Computed values

Rb2SeCl2F4 [#139] | DFT-HSE06 | calculated band gap: 3.80 eV
NiSc7Br12 [#148] | r2SCAN+rVV10 | calculated band gap: 0.28 eV